r2SCAN predicts that NaAgTcCl<sub>6</sub> (#163) has a paramagnetic Curie–Weiss temperature of -22 K.

r2SCAN+U predicts that ZrMoO4 (I41/amd) has a paramagnetic Curie–Weiss temperature of 50 K.

r2SCAN+U gives Rb2NaMoF6 (Fm-3m) a paramagnetic Curie–Weiss temperature of -1.4 K.

r2SCAN+U+rVV10 predicts that K<sub>4</sub>MnBr<sub>6</sub> (#167) has a paramagnetic Curie–Weiss temperature of -3.0 K.